Simulation summary

We ran SevenNet-0 (machine-learned potential) on the (11-20) face of FLaS in P-6m2, #187 (film 4.1 angstroms in thickness) and found that its surface energy is 0.49 J/m2.

When the (100) face of intermetallic AgCu4Al2 in I4/mmm, #139 (film 6.0 angstroms in thickness) is calculated with PET-OMat-S (machine-learned potential) (remark: doubtful: the cells may differ in a second way, such as a distortion that only some of them made, so their differences needn't come from the stated change), the surface energy is 1.45 J/m2.

When the (010) face of intermetallic Ca7Pd2Au2 in Imm2, #44 (film 22.9 angstroms in thickness) is calculated with MACE-MPA-0 (machine-learned potential), the surface energy is 0.59 J/m2.

When the (010) face of intermetallic Mg2Pd3Zn4 in C2/m, #12 (film 7.8 angstroms in thickness) is calculated with r²SCAN, the surface energy is 1.30 J/m2.

We ran HISS+SOC on the (110) face of intermetallic TiNbPdZn in P4mm, #99 (film 5.9 angstroms in thickness) (remark: doubtful: it includes the strain energy of another functional's geometry) and found that its surface energy is 1.90 J/m2.

When the (010) face of AsB4NP2 in Cm, #8 (film 7.6 angstroms in thickness) is calculated with HSE06 (remark: doubtful: it includes the strain energy of another functional's geometry), the surface energy is 0.27 J/m2.

When the (001) surface of MgScGa in Pnma (8.3 Å film) is calculated with PBEsol, the surface energy is 1.34 J/m2.

When the (10-10) face of intermetallic Mg4Pd2Ag3 in P-3m1, #164 (film 15.6 angstroms in thickness) is calculated with r2SCAN+D3(BJ)-ATM, the surface energy is 1.40 J/m2.

When the (100) face of intermetallic TiMoCu in P4/nmm, #129 (film 7.8 angstroms in thickness) is calculated with r²SCAN, the surface energy is 2.74 J/m2.

When the (001) face of ordered Sb2Se1.5Te1.5 in Immm, #71 (film 10.8 angstroms in thickness) is calculated with PET-OMAD-S (machine-learned potential), the surface energy is 0.19 J/m2.

When the (100) face of intermetallic HfPtNiZn in I-4m2, #119 (film 5.9 angstroms in thickness) is calculated with HSEsol (remark: doubtful: it includes the strain energy of another functional's geometry), the surface energy is 2.13 J/m2.

When the (001) face of intermetallic Y3Pt in Pnma, #62 (film 9.7 angstroms in thickness) is calculated with PBEsol, the surface energy is 1.28 J/m2.

When the (110) surface of MgZnS2 in I-42d (7.8 Å film) is calculated with HSE06, the surface energy is 0.53 J/m2.

When the (100) surface of TiMoVO6 in P42nm (9.4 Å film) is calculated with PBEsol, the surface energy is 0.84 J/m2.

When the (110) surface of Fe3Co3Ni in I4mm (3.5 Å film) is calculated with PBEsol, the surface energy is 2.79 J/m2.

When the (110) surface of CsSnS3 in P-1 (14.4 Å film) is calculated with PBEsol, the surface energy is 0.18 J/m2.

When the (110) face of intermetallic MgHfCuZn in F-43m, #216 (film 9.0 angstroms in thickness) is calculated with r²SCAN, the surface energy is 1.59 J/m2.

In the lab, InAs (F-43m) shows a surface energy of 0.43 J/m² (single crystal, (110) face, indentation). When the (001) face of InAs (indium arsenide) in P42/mnm, #136 (film 10.8 angstroms in thickness) is calculated with WC (remark: doubtful: it includes the strain energy of another functional's geometry), the surface energy is 0.50 J/m2.

When the (010) face of RuB (ruthenium boride) in Immm, #71 (film 4.9 angstroms in thickness) is calculated with r²SCAN, the surface energy is 3.24 J/m2.

We ran HISS on the (010) face of AgAuS2 (silver gold sulfide) in C2/m, #12 (film 5.4 angstroms in thickness) (remark: doubtful: it includes the strain energy of another functional's geometry) and found that its surface energy is 1.26 J/m2.

We ran PBEsol on the (100) face of intermetallic SrMgAgSn2 in I-4m2, #119 (film 6.9 angstroms in thickness) and found that its surface energy is 0.86 J/m2.

We ran PBEsol on the (100) surface of Li2O in P42/mnm (10.7 Å film) and found that its surface energy is 0.90 J/m2.

We ran r²SCAN on the (010) face of intermetallic Co5NiGa6 in Cmmm, #65 (film 12.0 angstroms in thickness) (remark: doubtful: it includes the strain energy of another functional's geometry) and found that its surface energy is 1.56 J/m2.

When the (11-20) face of intermetallic TiAuAl in P63/mmc, #194 (film 6.6 angstroms in thickness) is calculated with EAM (force field), the surface energy is 0.98 J/m2.

We ran r2SCAN+D3(BJ)-ATM+SOC on the (11-20) face of SrTiO3 (strontium titanium oxide) in R-3, #148 (film 10.7 angstroms in thickness) (remark: doubtful: it includes the strain energy of another functional's geometry) and found that its surface energy is 0.80 J/m2.

We ran WC on the (110) face of intermetallic Zr2PdGa in P4/mmm, #123 (film 8.5 angstroms in thickness) (remark: doubtful: it includes the strain energy of another functional's geometry) and found that its surface energy is 1.72 J/m2.

We ran r2SCAN+SOC on the (001) face of intermetallic Nb6Mo5Cu in Immm, #71 (film 13.5 angstroms in thickness) (remark: doubtful: it includes the strain energy of another functional's geometry) and found that its surface energy is 2.82 J/m2.

We ran BEEF-vdW on the (10-11) face of intermetallic Ba4Zn2In in R-3m, #166 (film 14.6 angstroms in thickness) (remark: doubtful: it includes the strain energy of another functional's geometry) and found that its surface energy is 0.42 J/m2.

When the (001) face of NiBi2O6 (nickel bismuth oxide) in P42/mnm, #136 (film 9.8 angstroms in thickness) is calculated with HSE06 (remark: doubtful: it includes the strain energy of another functional's geometry), the surface energy is 1.53 J/m2.

When the (11-20) face of intermetallic RuNi2Cu in R3m, #160 (film 7.7 angstroms in thickness) is calculated with GAM (remark: doubtful: it includes the strain energy of another functional's geometry), the surface energy is 2.16 J/m2.

When the (100) face of intermetallic Ta3W2Mo in P2/m, #10 (film 11.2 angstroms in thickness) is calculated with EAM (force field), the surface energy is 2.87 J/m2.

We ran MACE-MPA-0 (machine-learned potential) on the (100) face of YNbSi (yttrium niobium silicide) in P4/nmm, #129 (film 7.9 angstroms in thickness) and found that its surface energy is 1.56 J/m2.